Calculated properties

When Zr3Co4Ge4 [C2/m] is calculated with AM05, the N(E) within ~0.4 eV of E$_F$ is 0.760 states/eV per atom.
We ran r²SCAN on Bi$_2$SrBaO$_5$ [Pnma] and found that its enthalpy of formation is -2.14 eV per atom.
When Al$_8$IrCu$_7$O$_{16}$ [C2/m] (pair arrangement: intermediate) is calculated with Hartree-Fock (remark: doubtful: it includes the strain energy of another functional's geometry), the pair interaction energy (negative = attractive) is -0.640 eV.
We ran GGA-PBEsol on a neutral sulfur-site vacancy (next to 1 Hf and 2 Zr) in a sheet of ordered Hf$_{0.5}$Zr$_{0.5}$S$_2$ (supercell size: 24 atoms) and found that its work function φ is 5.02 eV.